DFT results

Task: estimate the PBE result for HfS2 (Fd-3m) (-2% equibiaxial strain in (111)).
Answer: harmonic mean of the directional hole effective masses 0.420 m_e, strain energy 6.699 meV atom⁻¹ and mean in-plane stress (negative in compression) -2.287 GPa

Task: estimate the PBE result for LaScAl2O6 (P4/mmm) (on the lattice of LaYAl2O6) (remark: doubtful).
Answer: harmonic mean of the directional hole effective masses 0.858 m_e

Task: estimate the LDA result for ordered Ge1.5Si1.5N4 (Imm2).
Answer: harmonic mean of the directional hole effective masses 0.753 m_e

Task: estimate the LAK result for Rb2Ge2Br3I3 (Cm) (on the lattice of Cs2Ge2Br3I3).
Answer: harmonic mean of the directional hole effective masses 0.048 m_e

Q: What does r²SCAN give for FePI (Pmn21)?
A: The harmonic mean of the directional hole effective masses is 0.651 m_e, the G_VRH is 65.02 GPa, the Young's modulus E in the Hill approximation is 156.4 GPa, the Poisson's ratio (Voigt–Reuss–Hill average) is 0.203 and the longitudinal wave velocity of the polycrystalline aggregate is 5.186 km/s.

Q: What does GLLB-SC give for ZnSiN2 (R-3m)?
A: The harmonic mean of the directional hole effective masses is 0.670 m_e.

Task: estimate the PBE+D4 result for ordered Ga0.75Al0.25N (R-3m) (+0.75% equibiaxial strain in (0001)) (remark: doubtful).
Answer: harmonic mean of the directional hole effective masses 0.709 m_e

Q: What does PBEsol give for InNbO4 (Cmmm)?
A: The harmonic mean of the directional hole effective masses is 1.910 m_e.

Task: estimate the vdW-DF-C09 result for BaSrZrTiO6 (Pmm2) (+1.5% axial strain in the [001] direction) (remark: doubtful).
Answer: harmonic mean of the directional hole effective masses 1.235 m_e

Task: estimate the PBE result for Al6PAs3Sb2 (P3m1).
Answer: harmonic mean of the directional hole effective masses 0.260 m_e, G_VRH 34.92 GPa, Young's modulus E in the Hill approximation 88.01 GPa, elastic stiffness c11 111.7 GPa and elastic stiffness c12 39.71 GPa

Q: What does vdW-DF give for MgCd2Se3 (P21) (+1% axial strain in the [010] direction)?
A: The harmonic mean of the directional hole effective masses is 0.371 m_e.

Task: estimate the PBE result for KLiNb2O6 (R3m) (+1.6% equibiaxial strain in (0001)) (remark: doubtful).
Answer: harmonic mean of the directional hole effective masses 2.423 m_e